Relaxed structures from a DFT study of these cases:
- bis(cyclopentadienyl)nickel adsorbed on a full inhibitor layer of butanethiol (bound by BuSH → C4H9S* + ½ H2; 5.6 per nm²) on bare TiN(100)
- the reaction [C4H9S]* + NiCp2 → C5H5* + [C4H9S]Ni(C5H5) (NiCp2 = bis(cyclopentadienyl)nickel) at a full inhibitor layer of butanethiol (bound by BuSH → C4H9S* + ½ H2; 5.6 per nm²) on bare TiN(100)
- the reaction NiCp2 → Ni(C5H5)* + C5H5* (NiCp2 = bis(cyclopentadienyl)nickel) at a full inhibitor layer of butanethiol (bound by BuSH → C4H9S* + ½ H2; 5.6 per nm²) on bare TiN(100)
- bis(cyclopentadienyl)nickel adsorbed on a full inhibitor layer of butanethiol (bound by BuSH → C4H9S* + ½ H2; 5.6 per nm²), less one molecule per cell, on bare TiN(100)
- the reaction [C4H9S]* + NiCp2 → C5H5* + [C4H9S]Ni(C5H5) (NiCp2 = bis(cyclopentadienyl)nickel) at a full inhibitor layer of butanethiol (bound by BuSH → C4H9S* + ½ H2; 5.6 per nm²), less one molecule per cell, on bare TiN(100)
- the reaction NiCp2 → Ni(C5H5)* + C5H5* (NiCp2 = bis(cyclopentadienyl)nickel) at a full inhibitor layer of butanethiol (bound by BuSH → C4H9S* + ½ H2; 5.6 per nm²), less one molecule per cell, on bare TiN(100)

They can include metastable forms and reference structures, such as a clean host or a free molecule. Learned potentials proposed many of the starting structures, and made any amorphous part.

A slab (C50H100N80NiS10Ti80, net moment 2 μB), relaxed in r2SCAN+rVV10 with the first 80 atoms held:
321
Lattice="13.3585 0 0 0 13.3585 0 0 0 32.5" pbc="T T F"
N 0 0 6
N 6.679 0 6
Ti 4.676 0.668 6
Ti 11.355 0.668 6
N 2.672 1.336 6
N 9.351 1.336 6
Ti 0.668 2.004 6
Ti 7.347 2.004 6
N 5.343 2.672 6
N 12.023 2.672 6
Ti 3.34 3.34 6
Ti 10.019 3.34 6
N 1.336 4.008 6
N 8.015 4.008 6
Ti 6.011 4.676 6
Ti 12.691 4.676 6
N 4.008 5.343 6
N 10.687 5.343 6
Ti 2.004 6.011 6
Ti 8.683 6.011 6
N 0 6.679 6
N 6.679 6.679 6
Ti 4.676 7.347 6
Ti 11.355 7.347 6
N 2.672 8.015 6
N 9.351 8.015 6
Ti 0.668 8.683 6
Ti 7.347 8.683 6
N 5.343 9.351 6
N 12.023 9.351 6
Ti 3.34 10.019 6
Ti 10.019 10.019 6
N 1.336 10.687 6
N 8.015 10.687 6
Ti 6.011 11.355 6
Ti 12.691 11.355 6
N 4.008 12.023 6
N 10.687 12.023 6
Ti 2.004 12.691 6
Ti 8.683 12.691 6
Ti 0 0 8.112
Ti 6.679 0 8.112
N 4.676 0.668 8.112
N 11.355 0.668 8.112
Ti 2.672 1.336 8.112
Ti 9.351 1.336 8.112
N 0.668 2.004 8.112
N 7.347 2.004 8.112
Ti 5.343 2.672 8.112
Ti 12.023 2.672 8.112
N 3.34 3.34 8.112
N 10.019 3.34 8.112
Ti 1.336 4.008 8.112
Ti 8.015 4.008 8.112
N 6.011 4.676 8.112
N 12.691 4.676 8.112
Ti 4.008 5.343 8.112
Ti 10.687 5.343 8.112
N 2.004 6.011 8.112
N 8.683 6.011 8.112
Ti 0 6.679 8.112
Ti 6.679 6.679 8.112
N 4.676 7.347 8.112
N 11.355 7.347 8.112
Ti 2.672 8.015 8.112
Ti 9.351 8.015 8.112
N 0.668 8.683 8.112
N 7.347 8.683 8.112
Ti 5.343 9.351 8.112
Ti 12.023 9.351 8.112
N 3.34 10.019 8.112
N 10.019 10.019 8.112
Ti 1.336 10.687 8.112
Ti 8.015 10.687 8.112
N 6.011 11.355 8.112
N 12.691 11.355 8.112
Ti 4.008 12.023 8.112
Ti 10.687 12.023 8.112
N 2.004 12.691 8.112
N 8.683 12.691 8.112
Ti 4.662 0.661 10.235
Ti 11.366 0.673 10.223
Ti 0.655 1.997 10.235
Ti 7.359 2.009 10.223
Ti 3.351 3.345 10.223
Ti 10.006 3.332 10.235
Ti 5.998 4.668 10.235
Ti 12.702 4.681 10.223
Ti 1.991 6.004 10.234
Ti 8.694 6.017 10.223
Ti 11.342 7.34 10.235
Ti 4.687 7.353 10.223
Ti 0.679 8.689 10.222
Ti 7.334 8.676 10.235
Ti 3.327 10.012 10.235
Ti 10.03 10.024 10.223
Ti 12.678 11.348 10.235
Ti 6.023 11.36 10.222
Ti 2.015 12.696 10.222
Ti 8.67 12.683 10.235
N 6.673 0.008 10.266
N 2.666 1.344 10.266
N 9.355 1.326 10.269
N 5.347 2.661 10.269
N 12.016 2.68 10.266
N 1.339 3.997 10.268
N 8.009 4.016 10.266
N 10.691 5.333 10.269
N 4.001 5.352 10.266
N 6.683 6.669 10.268
N 13.352 6.688 10.265
N 2.676 8.005 10.268
N 9.345 8.023 10.266
N 12.027 9.341 10.269
N 5.337 9.359 10.266
N 1.33 10.695 10.266
N 8.019 10.677 10.269
N 4.012 12.013 10.269
N 10.681 12.031 10.266
N 0.004 13.348 10.269
N 4.608 0.636 12.293
N 11.413 0.698 12.258
N 0.6 1.972 12.294
N 7.406 2.033 12.258
N 9.951 3.308 12.293
N 3.398 3.369 12.257
N 5.942 4.643 12.291
N 12.749 4.705 12.257
N 1.935 5.979 12.291
N 8.742 6.041 12.259
N 11.287 7.315 12.293
N 4.734 7.377 12.257
N 0.727 8.714 12.256
N 7.28 8.651 12.293
N 3.273 9.987 12.294
N 10.078 10.048 12.259
N 12.624 11.323 12.295
N 6.07 11.385 12.256
N 2.063 12.721 12.255
N 8.616 12.658 12.293
Ti 6.67 0.022 12.376
Ti 9.365 1.312 12.372
Ti 2.663 1.359 12.376
Ti 5.357 2.648 12.371
Ti 12.014 2.695 12.375
Ti 1.35 3.984 12.372
Ti 8.006 4.03 12.375
Ti 10.701 5.32 12.371
Ti 3.998 5.366 12.375
Ti 6.693 6.656 12.371
Ti 13.35 6.701 12.374
Ti 2.686 7.993 12.372
Ti 9.342 8.037 12.376
Ti 12.037 9.328 12.371
Ti 5.335 9.373 12.376
Ti 1.328 10.71 12.376
Ti 8.029 10.663 12.372
Ti 4.022 11.999 12.372
Ti 10.678 12.045 12.377
Ti 0.014 13.335 12.371
S 10.275 0.073 14.517
S 6.267 1.411 14.515
S 2.259 2.756 14.516
S 11.607 4.089 14.514
S 7.59 5.421 14.513
S 3.59 6.762 14.51
S 12.955 8.09 14.509
S 8.939 9.423 14.517
S 4.942 10.765 14.515
S 0.935 12.106 14.513
H 9.425 3.269 15.144
H 5.4 4.613 15.138
H 4.087 0.594 15.162
H 0.078 1.946 15.167
H 1.409 5.956 15.17
H 10.777 7.276 15.168
H 6.758 8.611 15.172
H 2.769 9.943 15.178
H 12.116 11.294 15.169
H 8.094 12.611 15.163
C 5.041 0.739 15.68
C 1.032 2.093 15.685
C 10.374 3.417 15.67
C 6.352 4.751 15.664
C 2.367 6.095 15.682
C 11.734 7.423 15.681
C 7.717 8.747 15.685
C 3.726 10.091 15.69
C 13.072 11.44 15.684
C 9.049 12.757 15.681
H 1.389 1.106 15.989
H 10.731 2.431 15.975
H 6.702 3.76 15.961
H 2.723 5.105 15.976
H 12.092 6.438 15.988
H 8.072 7.754 15.971
H 4.089 9.105 15.987
H 0.072 10.453 15.986
H 9.408 11.769 15.978
H 5.4 13.11 15.979
H 9.78 5.288 16.54
H 5.755 6.613 16.55
H 11.176 9.31 16.535
H 8.456 1.263 16.56
H 4.453 2.606 16.556
H 0.446 3.966 16.555
H 1.785 7.961 16.567
H 7.123 10.6 16.592
H 3.146 11.96 16.571
H 12.489 13.312 16.556
C 8.882 0.309 16.887
C 4.875 1.652 16.885
C 0.865 3.01 16.887
C 10.189 4.329 16.873
C 6.179 5.657 16.874
C 2.218 7.009 16.889
C 11.578 8.351 16.875
C 7.564 9.647 16.902
C 3.564 11.003 16.897
C 12.908 12.356 16.887
H 9.87 0.531 17.307
H 5.863 1.871 17.306
H 1.853 3.228 17.311
H 11.169 4.54 17.319
H 7.166 5.877 17.297
H 3.214 7.234 17.288
H 12.57 8.555 17.298
H 8.558 9.875 17.304
H 4.554 11.216 17.32
H 0.539 12.572 17.309
H 3.003 0.825 17.549
H 12.351 2.18 17.542
H 8.301 3.498 17.477
H 4.311 4.818 17.528
H 11.035 11.534 17.542
H 0.365 6.179 17.606
H 9.684 7.587 17.556
H 5.715 8.798 17.606
H 1.69 10.177 17.553
H 7.013 12.835 17.555
C 9.276 3.714 17.928
C 3.994 1.039 17.968
C 13.337 2.401 17.968
C 5.299 5.033 17.95
C 1.368 6.395 17.995
C 10.684 7.774 17.965
C 6.717 9.011 17.999
C 2.68 10.387 17.975
C 12.024 11.744 17.966
C 8.004 13.051 17.971
H 9.685 2.747 18.239
H 5.72 4.064 18.238
H 4.411 0.07 18.264
H 0.397 1.435 18.271
H 1.795 5.427 18.279
H 11.071 6.794 18.266
H 7.147 8.039 18.265
H 3.094 9.416 18.267
H 12.439 10.773 18.257
H 8.424 12.084 18.265
H 11.459 0.24 18.949
H 7.434 1.549 18.947
H 3.426 2.897 18.944
H 12.752 4.261 18.932
H 8.715 5.588 18.869
H 4.739 6.886 18.941
H 10.17 9.659 18.913
H 0.803 8.243 18.991
H 6.153 10.842 19.026
H 2.111 12.24 18.962
C 9.094 4.602 19.15
C 7.862 0.577 19.203
C 3.852 1.923 19.199
C 13.18 3.29 19.194
C 5.151 5.904 19.189
C 1.264 7.28 19.23
C 10.584 8.684 19.182
C 6.608 9.873 19.249
C 2.535 11.264 19.212
C 11.879 12.621 19.201
H 2.253 7.486 19.647
H 11.572 8.858 19.618
H 8.835 0.76 19.668
H 4.824 2.104 19.666
H 0.785 3.479 19.674
H 10.041 4.755 19.672
H 6.118 6.069 19.672
H 7.596 10.066 19.676
H 3.505 11.439 19.684
H 12.848 12.794 19.676
H 3.204 1.461 19.947
H 12.526 2.827 19.937
H 8.39 4.164 19.863
H 4.49 5.441 19.925
H 11.222 12.157 19.942
H 7.216 0.113 19.952
H 0.667 6.806 20.012
H 9.955 8.248 19.959
H 6.004 9.385 20.018
H 1.883 10.795 19.953
H 11.604 6.297 20.425
H 8.071 7.044 20.685
C 11.679 6.227 21.499
C 8.162 7.075 21.76
H 11.116 4.107 21.912
H 12.275 8.298 22.086
H 8.781 9.185 22.149
C 11.425 5.071 22.285
H 7.666 4.983 22.365
C 12.033 7.287 22.377
C 8.536 8.207 22.534
C 7.947 5.986 22.647
Ni 10.014 6.635 22.817
C 11.622 5.416 23.649
C 11.999 6.784 23.705
C 8.55 7.817 23.901
C 8.185 6.445 23.97
H 11.489 4.759 24.495
H 12.203 7.349 24.602
H 8.807 8.449 24.737
H 8.12 5.852 24.87

A slab (C50H100N80NiS10Ti80, net moment 2 μB), relaxed in r2SCAN+rVV10 with the first 80 atoms held:
321
Lattice="13.3585 0 0 0 13.3585 0 0 0 32.5" pbc="T T F"
N 0 0 6
N 6.679 0 6
Ti 4.676 0.668 6
Ti 11.355 0.668 6
N 2.672 1.336 6
N 9.351 1.336 6
Ti 0.668 2.004 6
Ti 7.347 2.004 6
N 5.343 2.672 6
N 12.023 2.672 6
Ti 3.34 3.34 6
Ti 10.019 3.34 6
N 1.336 4.008 6
N 8.015 4.008 6
Ti 6.011 4.676 6
Ti 12.691 4.676 6
N 4.008 5.343 6
N 10.687 5.343 6
Ti 2.004 6.011 6
Ti 8.683 6.011 6
N 0 6.679 6
N 6.679 6.679 6
Ti 4.676 7.347 6
Ti 11.355 7.347 6
N 2.672 8.015 6
N 9.351 8.015 6
Ti 0.668 8.683 6
Ti 7.347 8.683 6
N 5.343 9.351 6
N 12.023 9.351 6
Ti 3.34 10.019 6
Ti 10.019 10.019 6
N 1.336 10.687 6
N 8.015 10.687 6
Ti 6.011 11.355 6
Ti 12.691 11.355 6
N 4.008 12.023 6
N 10.687 12.023 6
Ti 2.004 12.691 6
Ti 8.683 12.691 6
Ti 0 0 8.112
Ti 6.679 0 8.112
N 4.676 0.668 8.112
N 11.355 0.668 8.112
Ti 2.672 1.336 8.112
Ti 9.351 1.336 8.112
N 0.668 2.004 8.112
N 7.347 2.004 8.112
Ti 5.343 2.672 8.112
Ti 12.023 2.672 8.112
N 3.34 3.34 8.112
N 10.019 3.34 8.112
Ti 1.336 4.008 8.112
Ti 8.015 4.008 8.112
N 6.011 4.676 8.112
N 12.691 4.676 8.112
Ti 4.008 5.343 8.112
Ti 10.687 5.343 8.112
N 2.004 6.011 8.112
N 8.683 6.011 8.112
Ti 0 6.679 8.112
Ti 6.679 6.679 8.112
N 4.676 7.347 8.112
N 11.355 7.347 8.112
Ti 2.672 8.015 8.112
Ti 9.351 8.015 8.112
N 0.668 8.683 8.112
N 7.347 8.683 8.112
Ti 5.343 9.351 8.112
Ti 12.023 9.351 8.112
N 3.34 10.019 8.112
N 10.019 10.019 8.112
Ti 1.336 10.687 8.112
Ti 8.015 10.687 8.112
N 6.011 11.355 8.112
N 12.691 11.355 8.112
Ti 4.008 12.023 8.112
Ti 10.687 12.023 8.112
N 2.004 12.691 8.112
N 8.683 12.691 8.112
Ti 4.663 0.661 10.237
Ti 11.366 0.673 10.226
Ti 0.655 1.997 10.236
Ti 7.358 2.009 10.226
Ti 3.35 3.345 10.226
Ti 10.006 3.333 10.236
Ti 5.998 4.669 10.236
Ti 12.702 4.681 10.225
Ti 1.991 6.005 10.236
Ti 8.694 6.017 10.226
Ti 11.342 7.341 10.236
Ti 4.686 7.353 10.226
Ti 0.679 8.689 10.225
Ti 7.335 8.676 10.236
Ti 3.327 10.012 10.236
Ti 10.03 10.024 10.226
Ti 12.678 11.348 10.237
Ti 6.023 11.36 10.226
Ti 2.015 12.696 10.226
Ti 8.67 12.684 10.236
N 6.673 0.007 10.267
N 2.666 1.344 10.267
N 9.354 1.327 10.269
N 5.346 2.662 10.269
N 12.017 2.679 10.267
N 1.339 3.998 10.269
N 8.009 4.015 10.267
N 10.69 5.334 10.269
N 4.001 5.351 10.267
N 6.682 6.67 10.269
N 13.352 6.687 10.266
N 2.675 8.006 10.269
N 9.345 8.023 10.267
N 12.026 9.342 10.269
N 5.338 9.359 10.267
N 1.33 10.695 10.267
N 8.018 10.678 10.269
N 4.011 12.014 10.269
N 10.681 12.03 10.267
N 0.003 13.35 10.269
N 4.608 0.636 12.294
N 11.413 0.698 12.261
N 0.601 1.973 12.294
N 7.405 2.033 12.26
N 9.951 3.308 12.293
N 3.398 3.369 12.26
N 5.943 4.644 12.291
N 12.75 4.706 12.259
N 1.936 5.98 12.292
N 8.742 6.041 12.261
N 11.288 7.316 12.293
N 4.734 7.377 12.26
N 0.727 8.714 12.259
N 7.28 8.651 12.293
N 3.273 9.988 12.294
N 10.077 10.049 12.261
N 12.624 11.323 12.295
N 6.07 11.384 12.259
N 2.063 12.721 12.258
N 8.616 12.659 12.293
Ti 6.671 0.023 12.376
Ti 9.365 1.313 12.37
Ti 2.663 1.36 12.376
Ti 5.357 2.648 12.37
Ti 12.014 2.695 12.375
Ti 1.35 3.985 12.371
Ti 8.006 4.031 12.375
Ti 10.701 5.321 12.37
Ti 3.998 5.367 12.375
Ti 6.693 6.657 12.371
Ti 13.35 6.701 12.374
Ti 2.686 7.994 12.371
Ti 9.343 8.037 12.376
Ti 12.037 9.329 12.37
Ti 5.335 9.373 12.377
Ti 1.328 10.71 12.376
Ti 8.029 10.664 12.371
Ti 4.023 12 12.371
Ti 10.679 12.045 12.377
Ti 0.014 13.337 12.371
S 10.274 0.071 14.519
S 6.267 1.411 14.518
S 2.256 2.758 14.521
S 11.607 4.09 14.515
S 7.589 5.421 14.516
S 3.588 6.764 14.516
S 12.951 8.092 14.513
S 8.94 9.422 14.52
S 4.941 10.763 14.519
S 0.935 12.109 14.516
H 9.423 3.273 15.143
H 5.397 4.623 15.147
H 4.086 0.598 15.17
H 0.074 1.953 15.178
H 1.405 5.964 15.177
H 10.772 7.283 15.18
H 6.762 8.609 15.184
H 2.765 9.95 15.187
H 12.116 11.3 15.181
H 8.095 12.609 15.171
C 5.042 0.741 15.686
C 1.03 2.098 15.694
C 10.373 3.419 15.669
C 6.351 4.754 15.671
C 2.364 6.1 15.688
C 11.732 7.427 15.689
C 7.722 8.746 15.693
C 3.725 10.093 15.696
C 13.074 11.446 15.692
C 9.051 12.755 15.687
H 1.387 1.111 15.998
H 10.728 2.431 15.973
H 6.697 3.761 15.964
H 2.717 5.11 15.984
H 12.089 6.441 15.995
H 8.08 7.755 15.982
H 4.084 9.105 15.993
H 0.074 10.459 15.995
H 9.411 11.767 15.985
H 5.4 13.112 15.985
H 9.786 5.29 16.544
H 11.175 9.313 16.544
H 8.462 1.263 16.563
H 4.459 2.611 16.562
H 0.453 3.975 16.56
H 5.771 6.62 16.559
H 1.788 7.969 16.572
H 7.14 10.605 16.595
H 3.154 11.965 16.577
H 12.495 13.32 16.562
C 8.885 0.309 16.892
C 4.878 1.655 16.891
C 0.866 3.018 16.894
C 10.19 4.328 16.875
C 6.185 5.659 16.882
C 2.213 7.014 16.896
C 11.584 8.356 16.883
C 7.571 9.649 16.908
C 3.568 11.006 16.904
C 12.914 12.365 16.894
H 9.874 0.528 17.313
H 5.867 1.871 17.313
H 1.854 3.23 17.321
H 11.169 4.531 17.325
H 7.173 5.867 17.31
H 3.207 7.232 17.304
H 12.579 8.565 17.296
H 8.565 9.868 17.317
H 4.559 11.214 17.326
H 0.546 12.581 17.314
H 12.343 2.205 17.546
H 8.291 3.515 17.471
H 4.305 4.837 17.526
H 3.004 0.833 17.552
H 0.351 6.189 17.59
H 9.698 7.589 17.587
H 5.708 8.822 17.601
H 1.69 10.191 17.561
H 11.042 11.542 17.552
H 7.014 12.839 17.557
C 9.271 3.711 17.922
C 3.995 1.044 17.973
C 13.331 2.416 17.974
C 5.294 5.04 17.954
C 1.349 6.402 17.993
C 10.702 7.781 17.985
C 6.71 9.022 18
C 2.681 10.396 17.983
C 12.031 11.754 17.975
C 8.005 13.053 17.975
H 9.668 2.735 18.218
H 5.704 4.066 18.24
H 4.409 0.074 18.268
H 0.382 1.447 18.278
H 1.77 5.433 18.281
H 11.096 6.804 18.288
H 7.126 8.044 18.266
H 3.09 9.423 18.276
H 12.448 10.784 18.268
H 8.422 12.085 18.271
H 12.762 4.282 18.939
H 8.73 5.576 18.898
H 4.75 6.896 18.949
H 10.193 9.671 18.926
H 11.46 0.249 18.956
H 7.437 1.553 18.951
H 3.429 2.902 18.951
H 0.782 8.253 18.982
H 6.163 10.859 19.026
H 2.122 12.253 18.966
C 7.862 0.579 19.207
C 3.853 1.927 19.205
C 13.18 3.306 19.201
C 9.107 4.583 19.158
C 5.151 5.91 19.195
C 1.229 7.285 19.228
C 10.614 8.699 19.197
C 2.542 11.276 19.218
C 11.885 12.633 19.209
C 6.603 9.883 19.251
H 11.607 8.88 19.619
H 8.835 0.759 19.674
H 4.825 2.105 19.674
H 0.787 3.485 19.681
H 10.062 4.721 19.668
H 6.117 6.063 19.682
H 2.212 7.48 19.666
H 7.591 10.062 19.686
H 3.514 11.448 19.688
H 12.855 12.811 19.681
H 12.521 2.849 19.943
H 8.411 4.138 19.874
H 4.481 5.451 19.927
H 7.213 0.116 19.954
H 3.203 1.465 19.952
H 0.612 6.815 19.996
H 9.996 8.269 19.986
H 5.988 9.402 20.015
H 1.889 10.813 19.962
H 11.232 12.167 19.952
H 11.509 6.304 20.498
H 8.03 7.244 20.543
C 11.513 6.235 21.575
C 8.043 7.213 21.622
H 10.882 4.126 21.954
H 7.455 5.105 22.07
H 12.095 8.299 22.197
H 8.688 9.279 22.171
C 11.184 5.086 22.345
C 7.738 6.083 22.429
C 11.824 7.292 22.474
C 8.387 8.29 22.483
Ni 9.784 6.669 22.786
C 11.29 5.433 23.719
C 7.891 6.463 23.79
C 11.687 6.795 23.799
C 8.293 7.826 23.824
H 11.083 4.782 24.555
H 7.751 5.821 24.647
H 11.833 7.361 24.707
H 8.513 8.401 24.711

A slab (C46H91N80NiS9Ti80, net moment 2 μB), relaxed in r2SCAN+rVV10 with the first 80 atoms held:
307
Lattice="13.3585 0 0 0 13.3585 0 0 0 32.5" pbc="T T F"
N 0 0 6
N 6.679 0 6
Ti 4.676 0.668 6
Ti 11.355 0.668 6
N 2.672 1.336 6
N 9.351 1.336 6
Ti 0.668 2.004 6
Ti 7.347 2.004 6
N 5.343 2.672 6
N 12.023 2.672 6
Ti 3.34 3.34 6
Ti 10.019 3.34 6
N 1.336 4.008 6
N 8.015 4.008 6
Ti 6.011 4.676 6
Ti 12.691 4.676 6
N 4.008 5.343 6
N 10.687 5.343 6
Ti 2.004 6.011 6
Ti 8.683 6.011 6
N 0 6.679 6
N 6.679 6.679 6
Ti 4.676 7.347 6
Ti 11.355 7.347 6
N 2.672 8.015 6
N 9.351 8.015 6
Ti 0.668 8.683 6
Ti 7.347 8.683 6
N 5.343 9.351 6
N 12.023 9.351 6
Ti 3.34 10.019 6
Ti 10.019 10.019 6
N 1.336 10.687 6
N 8.015 10.687 6
Ti 6.011 11.355 6
Ti 12.691 11.355 6
N 4.008 12.023 6
N 10.687 12.023 6
Ti 2.004 12.691 6
Ti 8.683 12.691 6
Ti 0 0 8.112
Ti 6.679 0 8.112
N 4.676 0.668 8.112
N 11.355 0.668 8.112
Ti 2.672 1.336 8.112
Ti 9.351 1.336 8.112
N 0.668 2.004 8.112
N 7.347 2.004 8.112
Ti 5.343 2.672 8.112
Ti 12.023 2.672 8.112
N 3.34 3.34 8.112
N 10.019 3.34 8.112
Ti 1.336 4.008 8.112
Ti 8.015 4.008 8.112
N 6.011 4.676 8.112
N 12.691 4.676 8.112
Ti 4.008 5.343 8.112
Ti 10.687 5.343 8.112
N 2.004 6.011 8.112
N 8.683 6.011 8.112
Ti 0 6.679 8.112
Ti 6.679 6.679 8.112
N 4.676 7.347 8.112
N 11.355 7.347 8.112
Ti 2.672 8.015 8.112
Ti 9.351 8.015 8.112
N 0.668 8.683 8.112
N 7.347 8.683 8.112
Ti 5.343 9.351 8.112
Ti 12.023 9.351 8.112
N 3.34 10.019 8.112
N 10.019 10.019 8.112
Ti 1.336 10.687 8.112
Ti 8.015 10.687 8.112
N 6.011 11.355 8.112
N 12.691 11.355 8.112
Ti 4.008 12.023 8.112
Ti 10.687 12.023 8.112
N 2.004 12.691 8.112
N 8.683 12.691 8.112
Ti 4.695 0.656 10.213
Ti 11.373 0.671 10.217
N 2.678 1.336 10.234
Ti 0.653 1.997 10.207
Ti 7.362 2.022 10.24
Ti 10.022 3.321 10.245
Ti 5.997 4.661 10.244
Ti 12.7 4.685 10.221
N 10.681 5.347 10.239
Ti 1.982 6.004 10.239
Ti 8.664 6.025 10.209
Ti 4.682 7.335 10.239
Ti 11.338 7.373 10.22
Ti 0.678 8.689 10.224
Ti 7.329 8.679 10.236
Ti 3.332 10.001 10.232
Ti 10.023 10.033 10.22
Ti 12.677 11.344 10.23
Ti 6.026 11.357 10.223
Ti 2.018 12.666 10.203
Ti 8.674 12.699 10.244
N 6.685 0.012 10.269
N 9.361 1.332 10.278
N 5.342 2.666 10.274
N 12.026 2.68 10.259
Ti 3.34 3.361 10.255
N 1.329 4.001 10.274
N 8.016 4.015 10.277
N 3.994 5.345 10.281
N 6.672 6.669 10.273
N 13.344 6.691 10.265
N 2.673 7.999 10.274
N 9.338 8.032 10.262
N 5.336 9.353 10.27
N 12.025 9.351 10.265
N 1.331 10.685 10.264
N 8.019 10.684 10.269
N 4.019 12.005 10.257
N 10.683 12.036 10.268
N 0.011 13.342 10.261
N 11.445 0.694 12.244
Ti 2.691 1.333 12.213
N 0.713 1.934 12.237
Ti 10.678 5.349 12.221
N 8.726 6.056 12.235
N 2.078 12.699 12.225
N 4.623 0.62 12.251
N 7.42 2.038 12.297
N 5.942 4.641 12.311
N 12.651 4.744 12.286
N 1.909 5.98 12.296
N 11.277 7.341 12.278
N 4.725 7.372 12.274
N 0.718 8.709 12.264
N 7.277 8.653 12.296
N 3.274 9.98 12.292
N 10.075 10.058 12.253
N 12.63 11.329 12.296
N 6.071 11.385 12.258
N 8.617 12.666 12.295
Ti 6.668 0.039 12.37
Ti 9.389 1.336 12.388
Ti 5.346 2.663 12.389
Ti 12.061 2.666 12.371
N 3.325 3.327 12.442
N 10.037 3.346 12.42
Ti 1.277 3.999 12.364
Ti 8.023 4.025 12.391
Ti 3.974 5.334 12.4
Ti 6.693 6.647 12.379
Ti 13.325 6.721 12.368
Ti 2.684 7.98 12.371
Ti 9.327 8.061 12.368
Ti 12.033 9.336 12.375
Ti 5.336 9.369 12.38
Ti 1.332 10.708 12.371
Ti 8.024 10.681 12.376
Ti 4.032 11.979 12.357
Ti 10.682 12.052 12.376
Ti 0.034 13.317 12.366
S 10.281 0.118 14.485
S 6.07 1.47 14.538
S 13.316 2.991 14.52
S 7.69 5.425 14.538
S 3.597 6.688 14.533
S 12.92 8.145 14.547
S 8.924 9.498 14.512
S 4.918 10.789 14.523
S 0.963 12.167 14.496
H 3.975 0.303 14.783
H 12.031 4.972 14.921
H 1.41 5.859 15.136
H 2.738 9.953 15.141
H 10.401 3.182 15.24
H 10.718 7.389 15.227
H 6.744 8.705 15.192
H 12.125 11.451 15.181
H 8.055 12.796 15.167
H 3.464 2.713 15.286
H 5.557 4.57 15.253
C 4.609 0.896 15.454
C 12.31 4.109 15.538
C 2.358 5.987 15.67
C 11.671 7.562 15.741
C 7.702 8.862 15.701
C 3.686 10.099 15.671
C 13.085 11.583 15.691
C 9.019 12.93 15.671
C 6.513 4.755 15.755
H 2.713 4.996 15.966
H 8.06 7.882 16.025
H 4.048 9.108 15.959
H 0.052 10.596 16.027
H 9.33 11.952 16.046
C 3.806 2.029 16.076
C 11.074 3.397 16.076
H 6.901 3.786 16.082
H 12.021 6.604 16.126
H 4.966 0.204 16.223
H 1.947 0.962 16.152
H 12.944 4.476 16.349
H 8.534 1.535 16.381
H 12.62 0.165 16.489
H 11.378 2.422 16.473
H 1.803 7.858 16.545
H 11.062 9.466 16.535
H 7.117 10.755 16.535
H 5.905 6.64 16.586
H 3.044 11.932 16.593
H 4.456 2.62 16.73
C 8.93 0.597 16.789
C 2.595 1.506 16.846
H 1.543 3.386 16.795
H 10.125 5.193 16.813
C 6.327 5.693 16.937
C 2.184 6.89 16.884
C 11.497 8.531 16.901
C 7.542 9.808 16.883
C 3.485 10.978 16.898
C 12.946 12.545 16.862
H 9.942 0.817 17.144
C 10.328 4.173 17.16
H 9.348 3.706 17.301
H 3.168 7.076 17.33
H 12.485 8.776 17.308
H 8.532 10.04 17.294
H 4.461 11.203 17.346
H 0.569 12.697 17.326
H 7.306 5.921 17.378
H 10.985 11.881 17.43
C 1.8 2.613 17.519
H 0.261 6.16 17.504
H 1.618 10.086 17.472
H 2.926 0.779 17.598
H 4.442 4.864 17.559
H 9.638 7.706 17.612
H 5.675 8.999 17.58
H 7.051 13.346 17.664
H 0.861 2.239 17.936
C 1.252 6.314 17.944
C 2.592 10.297 17.93
C 11.963 12.022 17.903
C 8.089 0.156 17.977
C 5.421 5.085 18.003
C 10.632 7.943 18.011
C 6.668 9.223 17.987
H 1.609 5.324 18.247
H 3.02 9.321 18.184
H 12.285 11.029 18.232
H 2.368 3.076 18.332
H 5.843 4.124 18.315
H 11.064 6.99 18.333
H 7.086 8.263 18.308
H 8.459 12.55 18.345
H 12.042 4.673 18.421
C 11.062 4.194 18.496
H 11.6 0.603 18.809
H 7.716 2.141 18.762
H 4.56 2.454 18.917
H 11.224 3.175 18.86
H 4.83 6.952 18.944
H 0.731 8.191 18.903
H 10.077 9.835 18.929
H 6.138 11.124 18.9
H 2.016 12.107 18.993
C 8.14 1.189 19.094
C 11.828 12.936 19.112
H 4.453 13.139 19.053
C 5.239 5.977 19.224
C 1.122 7.207 19.172
C 10.5 8.868 19.214
C 6.541 10.15 19.189
C 2.396 11.103 19.205
H 10.492 4.73 19.258
H 9.175 1.375 19.395
H 6.194 6.156 19.726
H 2.093 7.359 19.651
H 11.477 9.061 19.667
H 7.515 10.328 19.65
H 12.754 12.962 19.69
C 4.804 0.439 19.832
H 1.048 1.089 19.841
C 4.863 1.854 19.759
H 3.336 11.219 19.75
H 11.032 12.603 19.782
H 4.558 5.525 19.949
H 0.447 6.77 19.911
H 1.684 10.613 19.874
H 7.581 0.87 19.973
H 9.857 8.435 19.983
H 5.883 9.726 19.952
C 1.397 1.262 20.846
H 1.617 3.482 20.913
C 5.361 2.34 20.998
C 5.259 0.045 21.119
Ni 3.496 1.309 21.338
H 5.514 3.376 21.259
C 1.702 2.528 21.413
H 5.32 12.391 21.488
H 1.555 12.559 21.69
C 1.669 0.265 21.822
C 5.605 1.221 21.839
C 2.165 2.315 22.738
H 5.973 1.258 22.853
C 2.145 0.917 22.992
H 2.497 3.078 23.425
H 2.456 0.434 23.905
